GGA-PBEsol gives In$_2$Ga$_4$P$_5$As (Cm) (-2.4% uniaxial strain along [100]) an a-axis length of 20.12 Å, a b of 3.986 Å, a c-axis lattice parameter of 6.557 Å, a calculated density of 4.663 g/cm³, an average nearest-neighbor distance of 2.383 Å and a shortest center-to-vertex distance in the Ga coordination polyhedron of 2.305 Å. GGA-PBE gives Ba2SnTiO6 (Fm-3m) an average electron effective mass of 0.46 m0. GGA-PBE gives nickel copper boride (NiCuB) (Fdd2) a cell volume per atom of 10.0 Å³ per atom. DFT-LDA gives ordered Hf$_{0.5}$Zr$_{0.5}$S$_{0.5}$Se$_{1.5}$ (P3m1) (+0.75% biaxial strain in the (0001) plane) a calculated smallest direct gap of 0.879 eV. revTPSS predicts that PtNi$_3$GeSi$_3$ (Pm) (remark: doubtful: it includes the strain energy of another functional's geometry) has an E$_{form}$ of -0.55 eV atom⁻¹. optB88-vdW gives Cd$_3$SSe$_2$ (I4/mmm) a cell volume per atom of 22.4 Å³ per atom. r2SCAN+rVV10 predicts that PtSeTe (P3m1) has a calculated band gap E$_g$ of 0.00 eV. GGA-PBEsol gives hafnium molybdenum nitride (HfMoN$_2$) (P$\bar{6}$m2) (at 6 GPa) an a-axis length of 2.908 Å, a c-axis lattice parameter of 5.740 Å, a calculated density of 11.95 g/cm³, an average nearest-neighbor distance of 2.177 Å, a shortest center-to-vertex distance in the N coordination polyhedron of 2.144 Å and a first-shell N bond distance (max.) of 2.276 Å.